Relaxed structures from a DFT study of Cr on Zn's site in Zn4SeS3 (P-43m)

They can include metastable forms and reference structures, such as a clean host or a free molecule. Learned potentials proposed many of the starting structures, and made any amorphous part.

A periodic cell (CrS18Se6Zn23, net moment 4 μB), relaxed in DD-RSH-CAM:
48
Lattice="-5.4591 -5.4591 5.4591 -5.4591 5.4591 5.4591 -5.4591 0 -10.9182" pbc="T T T"
Zn -6.842 -1.364 -9.531
Zn -6.926 1.376 -6.796
S -8.101 -2.733 -5.561
Se -10.911 -0.028 -5.452
Se -5.456 -0.008 -5.462
S -8.219 2.75 -5.433
Cr -9.503 -3.957 -4.051
Zn -6.837 -1.416 -4.073
Zn -9.518 1.381 -4.06
S -2.747 -0.013 -2.755
S -10.887 2.753 -2.758
S -11.016 -2.737 -2.65
S -8.195 -0.038 -2.739
S -5.458 2.723 -2.734
Zn -12.243 1.375 -1.463
Zn -6.82 -4.057 -1.356
Zn -9.534 -1.415 -1.386
Zn -4.051 -1.401 -1.394
Zn -6.866 1.383 -1.416
Zn -9.497 4.067 -1.395
S -8.188 -2.727 0.006
Se -10.903 -0.003 0.013
Se -5.464 -0.002 -0.01
S -8.179 2.716 -0.003
Zn -9.527 -4.061 1.39
Zn -12.315 -1.389 1.414
Zn -6.86 -1.39 1.397
Zn -9.511 1.402 1.405
Zn -4.073 1.403 1.394
Zn -6.853 4.045 1.402
S -5.465 -2.731 2.717
S -8.189 -0.001 2.732
S -2.741 0.005 2.719
S -10.91 2.728 2.74
S -5.454 2.726 2.747
S -13.59 0.004 2.784
Zn -6.896 -4.053 4.017
Zn -4.057 -1.408 4.039
Zn -9.524 -1.403 4.056
Zn -6.849 1.386 4.073
Se -5.489 -5.403 5.422
S -8.199 -2.736 5.451
Se -10.898 -0.014 5.483
S -8.168 2.736 5.464
Zn -6.879 -1.412 6.859
Zn -9.507 1.41 6.858
S -8.187 0.004 8.184
Zn -9.531 -1.369 9.529

A periodic cell (CrS18Se6Zn23, charge -1, net moment 5 μB), relaxed in DD-RSH-CAM:
48
Lattice="-5.4591 -5.4591 5.4591 -5.4591 5.4591 5.4591 -5.4591 0 -10.9182" pbc="T T T"
Zn -6.87 1.407 -6.857
S -8.129 -2.658 -5.564
Se -5.443 0.002 -5.474
S -8.211 2.727 -5.458
Se -10.887 -5.429 -5.433
Zn -6.87 -1.406 -4.096
Zn -9.519 1.392 -4.065
Cr -9.389 -3.948 -3.935
S -10.911 2.726 -2.755
S -11.02 -2.662 -2.676
S -5.471 -2.722 -2.727
S -8.192 -0.014 -2.732
S -2.729 -0.006 -2.739
S -5.431 2.698 -2.73
Zn -6.877 -4.086 -1.42
Zn -9.555 -1.408 -1.414
Zn -4.059 -1.403 -1.405
Zn -12.308 1.41 -1.412
Zn -6.866 1.391 -1.41
Zn -9.513 4.029 -1.391
S -8.187 -2.726 -0.017
Se -10.925 0.004 0.015
Se -5.463 -0.003 -0.007
S -8.182 2.695 0.029
Zn -9.502 -4.072 1.377
Zn -12.308 -1.428 1.401
Zn -6.868 -1.402 1.39
Zn -9.539 1.391 1.417
Zn -4.048 1.406 1.378
Zn -6.85 4.053 1.398
S -5.482 -2.721 2.728
S -8.189 -0.004 2.733
S -2.727 0.014 2.699
S -5.453 2.712 2.72
S -13.577 -0.118 2.799
Zn -4.049 -1.381 4.033
Zn -6.831 -4.099 4.084
Zn -9.528 -1.402 4.061
Zn -6.856 1.399 4.066
Zn -4.094 4.084 4.084
S -8.184 -2.726 5.437
Se -10.911 0.004 5.47
Se -5.463 -0.006 5.453
S -8.199 2.723 5.462
Zn -6.829 4.086 6.821
Zn -6.884 -1.382 6.868
Zn -9.531 1.409 6.876
S -8.21 0.015 8.195

A periodic cell (CrS18Se6Zn23, charge -2, net moment 4 μB), relaxed in DD-RSH-CAM:
48
Lattice="-5.4591 -5.4591 5.4591 -5.4591 5.4591 5.4591 -5.4591 0 -10.9182" pbc="T T T"
Zn -6.816 -1.361 -9.5
Zn -9.484 -1.431 -6.821
Zn -6.904 1.365 -6.846
S -8.105 -2.727 -5.515
Se -5.402 0.018 -5.483
S -8.223 2.708 -5.483
Se -10.836 -5.363 -5.33
Zn -6.839 -1.409 -4.067
Zn -9.528 1.43 -4.037
Cr -9.372 -3.918 -3.707
S -11.203 -2.671 -2.751
S -8.139 0.077 -2.768
S -2.677 -0.038 -2.654
S -10.945 2.708 -2.707
S -5.421 2.688 -2.71
Zn -7.357 -3.677 -1.847
Zn -9.171 -1.863 -1.817
Zn -4.047 -1.43 -1.37
Zn -12.271 1.312 -1.351
Zn -6.861 1.427 -1.38
Zn -9.485 3.989 -1.386
Zn -15.004 -1.339 -1.346
Se -10.755 -0.151 -0.164
Se -5.465 -0.013 0.026
S -8.174 2.698 0.068
S -8.152 -2.704 0.236
Zn -12.18 -1.469 1.275
Zn -6.808 4.128 1.347
Zn -9.563 1.299 1.354
Zn -4.073 1.42 1.409
Zn -9.466 -4.103 1.47
Zn -6.843 -1.364 1.523
S -13.543 -0.288 2.696
S -2.77 -0.014 2.72
S -10.83 2.735 2.69
S -5.455 2.778 2.741
S -5.448 -2.733 2.798
S -8.195 0.039 2.802
Zn -6.832 -4.071 4.14
Zn -9.622 -1.323 4.098
Zn -6.853 1.446 4.08
Se -11.065 0.15 5.338
S -8.262 -2.706 5.426
Se -5.459 0.005 5.461
S -8.172 2.743 5.516
Zn -6.989 -1.326 6.817
Zn -9.621 1.383 6.813
S -8.269 0.054 8.182

A periodic cell (CrS18Se6Zn23, charge +4), relaxed in DD-RSH-CAM with forces of up to 0.11 eV/Å left:
48
Lattice="-5.4591 -5.4591 5.4591 -5.4591 5.4591 5.4591 -5.4591 0 -10.9182" pbc="T T T"
Zn -6.983 1.273 -6.753
Se -5.458 0.008 -5.455
S -8.201 2.754 -5.458
Se -10.89 0.006 -5.436
Se -10.757 -5.307 -5.304
S -8.326 -2.882 -5.287
Cr -9.495 -4.062 -4.051
Zn -9.512 1.403 -4.048
Zn -6.762 -1.313 -3.907
S -10.719 -2.896 -2.876
S -8.186 0.033 -2.729
S -2.718 -0.011 -2.701
S -5.467 2.733 -2.71
S -10.922 2.757 -2.745
Zn -12.219 1.273 -1.519
Zn -4.061 -1.38 -1.382
Zn -6.832 1.407 -1.37
Zn -6.742 -3.916 -1.31
Zn -9.349 -1.313 -1.292
Zn -9.607 3.959 -1.289
S -8.202 -2.769 0.035
Se -10.896 0.014 -0.006
Se -5.476 -0.024 0.006
S -8.158 2.751 -0.011
Zn -12.193 -1.494 1.304
Zn -6.86 -1.396 1.406
Zn -9.436 1.398 1.402
Zn -4.158 1.409 1.401
Zn -6.863 4.094 1.399
Zn -9.523 -4.07 1.461
Zn -1.532 -1.493 1.498
S -13.782 0.155 2.585
S -5.438 -2.786 2.71
S -8.164 -0.014 2.738
S -2.759 0.009 2.716
S -10.868 2.715 2.702
S -5.494 2.764 2.757
Zn -6.989 -3.926 3.949
Zn -9.511 -1.385 4.036
Zn -4.207 -1.329 3.952
Zn -6.862 1.387 4.051
Se -10.936 -0.026 5.417
S -8.16 2.746 5.433
S -8.225 -2.765 5.485
Zn -6.975 -1.309 6.705
Zn -9.534 1.401 6.759
S -8.213 0.013 8.156
Zn -9.421 -1.493 9.395

A periodic cell (CrS18Se6Zn23, charge +4), relaxed in DD-RSH-CAM with forces of up to 0.13 eV/Å left:
48
Lattice="-5.4591 -5.4591 5.4591 -5.4591 5.4591 5.4591 -5.4591 0 -10.9182" pbc="T T T"
Zn -6.886 -1.435 -9.458
Zn -6.898 1.347 -6.834
Se -10.897 0.016 -5.458
S -8.161 2.729 -5.456
Se -10.88 -5.407 -5.419
S -8.241 -2.798 -5.41
Se -5.484 -0.032 -5.448
Cr -9.521 -4.059 -4.075
Zn -9.503 1.423 -4.057
Zn -6.837 -1.409 -4
Zn -4.086 1.373 -4.048
S -10.865 -2.812 -2.794
S -13.625 -0.011 -2.738
S -8.193 -0.025 -2.724
S -2.705 0.032 -2.704
S -10.92 2.721 -2.727
S -5.452 2.703 -2.692
Zn -6.901 -4.008 -1.413
Zn -14.893 -1.403 -1.396
Zn -9.492 -1.405 -1.387
Zn -4.031 -1.415 -1.409
Zn -12.27 1.341 -1.427
Zn -6.95 1.434 -1.438
Zn -9.581 4.043 -1.386
S -8.225 -2.761 0.001
Se -10.886 -0.01 0
Se -5.428 -0.006 0.018
S -8.155 2.791 -0.009
Zn -12.265 -1.44 1.361
Zn -6.969 -1.425 1.404
Zn -9.491 1.4 1.396
Zn -4.045 1.442 1.428
Zn -6.897 4.047 1.49
S -13.715 0.048 2.643
S -5.453 -2.698 2.66
S -8.172 0.026 2.737
S -2.742 -0.015 2.729
S -10.886 2.702 2.742
S -5.43 2.788 2.75
Zn -6.873 -3.965 4.033
Zn -9.488 -1.419 4.039
Zn -4.112 -1.378 4.034
Zn -6.835 1.42 4.063
Se -10.907 0.026 5.393
S -8.17 2.734 5.45
S -8.193 -2.72 5.46
Zn -6.867 -1.369 6.798
Zn -9.481 1.401 6.881

A periodic cell (CrS18Se6Zn23, charge -4, net moment 4 μB), relaxed in DD-RSH-CAM:
48
Lattice="-5.4591 -5.4591 5.4591 -5.4591 5.4591 5.4591 -5.4591 0 -10.9182" pbc="T T T"
Zn -6.796 -1.329 -9.403
S -8.19 0.078 -8.177
Zn -6.816 1.38 -6.772
S -8.159 -2.663 -5.674
S -8.184 2.752 -5.45
Se -5.552 -0.106 -5.325
Zn -9.592 1.479 -4.105
Zn -4.111 1.329 -4.02
Cr -9.368 -3.925 -3.916
Zn -7.284 -1.806 -3.68
S -8.212 0.234 -2.758
S -11.14 -2.676 -2.722
S -2.663 0.055 -2.712
S -10.894 2.756 -2.663
Zn -7.294 -3.683 -1.828
Zn -9.148 -1.809 -1.845
Zn -3.706 -1.674 -1.518
Zn -14.958 -1.386 -1.376
Zn -12.255 1.358 -1.362
Zn -6.818 1.418 -1.367
Zn -9.509 4.04 -1.252
Se -10.801 -0.129 -0.115
Se -5.364 -0.122 -0.119
Se -16.358 0.002 0.026
S -8.122 2.688 0.082
S -8.223 -2.762 0.18
Zn -4.041 1.355 1.301
Zn -12.234 -1.395 1.378
Zn -6.804 -1.423 1.384
Zn -9.494 1.269 1.363
Zn -6.795 4.09 1.424
S -8.144 -0.085 2.73
S -10.742 2.66 2.698
S -5.324 2.741 2.66
S -10.88 -2.728 2.77
S -5.457 -2.697 2.795
S -13.604 -0.231 2.8
Zn -7.183 1.794 3.804
Zn -6.827 -4.039 4.114
Zn -9.565 -1.33 4.105
Zn -4.091 -1.283 4.077
S -8.192 -2.686 5.441
Se -11.027 0.111 5.376
Se -5.581 0.162 5.354
S -8.179 2.715 5.786
Zn -6.88 -1.295 6.821
Zn -9.638 1.331 6.92
S -8.214 0.028 8.214

A periodic cell (CrS18Se6Zn23, charge -3, net moment 5 μB), relaxed in DD-RSH-CAM:
48
Lattice="-5.4591 -5.4591 5.4591 -5.4591 5.4591 5.4591 -5.4591 0 -10.9182" pbc="T T T"
Zn -6.824 -1.337 -9.522
Zn -9.488 -1.377 -6.886
Zn -6.84 1.331 -6.774
S -8.1 -2.703 -5.68
S -8.199 2.77 -5.508
Se -10.873 -5.404 -5.415
Se -10.893 0.012 -5.44
Se -5.582 -0.13 -5.316
Zn -9.526 1.539 -4.071
Zn -4.12 1.284 -4.03
Cr -9.312 -3.889 -3.878
Zn -7.251 -1.79 -3.682
S -11.134 -2.712 -2.68
S -2.686 -0.008 -2.677
S -8.195 0.244 -2.742
S -10.944 2.767 -2.726
Zn -7.29 -3.671 -1.829
Zn -9.143 -1.793 -1.815
Zn -3.999 -1.423 -1.376
Zn -12.229 1.318 -1.397
Zn -6.854 1.513 -1.396
Zn -9.561 4.057 -1.299
Se -10.773 -0.135 -0.126
Se -5.476 -0.011 -0.021
S -8.162 2.732 0.08
S -8.221 -2.783 0.212
Zn -12.234 -1.399 1.344
Zn -9.5 1.289 1.343
Zn -6.859 -1.416 1.433
Zn -4.07 1.42 1.364
Zn -6.808 4.136 1.368
S -10.853 -2.723 2.743
S -5.446 -2.719 2.745
S -2.751 0.044 2.691
S -10.697 2.676 2.726
S -5.45 2.75 2.714
S -13.584 -0.245 2.796
S -8.137 -0.001 2.775
Zn -6.821 -4.064 4.101
Zn -9.574 -1.316 4.095
Zn -6.835 1.425 4.079
S -8.217 -2.697 5.427
Se -11.028 0.129 5.357
S -8.155 2.726 5.514
Zn -9.586 1.373 6.816
Zn -6.903 -1.383 6.865
S -8.23 0.033 8.155
Zn -9.544 -1.339 9.527

A periodic cell (CrS18Se6Zn23, charge +4, net moment 4 μB), relaxed in DD-RSH-CAM:
48
Lattice="-5.4591 -5.4591 5.4591 -5.4591 5.4591 5.4591 -5.4591 0 -10.9182" pbc="T T T"
Zn -6.911 1.331 -6.841
Se -10.873 0.026 -5.458
S -8.153 2.725 -5.456
Se -10.869 -5.407 -5.419
S -8.251 -2.794 -5.411
Se -5.503 -0.036 -5.439
Cr -9.515 -4.051 -4.066
Zn -9.495 1.421 -4.05
Zn -6.85 -1.417 -3.988
Zn -4.096 1.351 -4.043
Zn -12.339 4.018 -4.001
S -10.869 -2.805 -2.799
S -13.62 -0.006 -2.746
S -8.185 -0.02 -2.701
S -2.703 0.023 -2.698
S -10.915 2.721 -2.72
S -5.448 2.709 -2.691
Zn -6.922 -4.006 -1.405
Zn -14.878 -1.402 -1.4
Zn -9.499 -1.404 -1.379
Zn -4.03 -1.416 -1.407
Zn -12.274 1.341 -1.43
Zn -6.957 1.474 -1.449
Zn -9.59 4.048 -1.376
S -8.244 -2.77 0.013
Se -10.891 -0.003 0.004
Se -5.435 -0.029 0.031
S -8.165 2.792 0.005
Zn -12.262 -1.436 1.365
Zn -6.973 -1.427 1.399
Zn -9.498 1.398 1.406
Zn -4.035 1.456 1.395
Zn -6.908 4.037 1.501
S -5.455 -2.707 2.658
S -13.722 0.044 2.653
S -8.171 0.03 2.736
S -2.756 -0.015 2.703
S -5.415 2.792 2.737
S -10.897 2.696 2.757
Zn -6.858 -3.975 4.028
Zn -9.472 -1.417 4.033
Zn -4.122 -1.375 4.017
Zn -6.821 1.414 4.054
Se -10.896 0.027 5.389
S -8.163 2.733 5.443
S -8.173 -2.717 5.451
Zn -6.859 -1.353 6.783
Zn -9.477 1.405 6.876
